Within r2SCAN with spin–orbit coupling, electron transport in monoclinic Sr2GaGeP in P2_1/m (remark: The undoped crystal's own electrons and holes change the coefficient by 10 μV/K or more up to 10¹⁹ per cm³ at 300 K, up to 10²⁰ at 600 K and up to 10²⁰ at 900 K, and the second set's often at heavier doping and lower temperature too. Those values, of which some even have their sign reversed, hang on the gap, and on giving electrons and holes the same relaxation time. r2SCAN usually makes a gap too narrow. HSE06 gives these bands a gap of 0.39 eV) is found to have a thermoelectric power (TEP) at 600 K with doping of 1e+18 per cubic centimetre of 48 μV K⁻¹, a thermoelectric power (TEP) at 600 K with doping of 1e+19 per cubic centimetre of -24 μV K⁻¹, a thermoelectric power (TEP) at 600 K with doping of 1e+20 per cubic centimetre of -217 μV K⁻¹ and a thermoelectric power (TEP) at 600 K with doping of 1e+21 per cubic centimetre of -79 μV K⁻¹.

Valence-band holes in orthorhombic GaTaO4 in Cmmm was studied in r2SCAN with spin–orbit coupling, where its thermoelectric power (TEP) at 600 K with doping of 1e+18 per cubic centimetre equals 662 μV K⁻¹, its thermoelectric power (TEP) at 600 K with doping of 1e+19 per cubic centimetre equals 464 μV K⁻¹, its thermoelectric power (TEP) at 600 K with doping of 1e+20 per cubic centimetre equals 271 μV K⁻¹ and its thermoelectric power (TEP) at 600 K with doping of 1e+21 per cubic centimetre equals 110 μV K⁻¹.